Calculated properties

We ran PBE0@PBE on orthorhombic InGa3P2As2 in Pmm2 ((001) biaxial strain, ε = +1%) and found that its calculated smallest direct gap is 2.058 eV.

When tetragonal Ba2TiSnO6 in P4/mmm ([001] axis strained uniaxially by +2%) is calculated with rigid-ion Morse (force field), the E_strain is 2.747 meV atom⁻¹ and the applied uniaxial stress (σ > 0 for tension) is 3.224 GPa.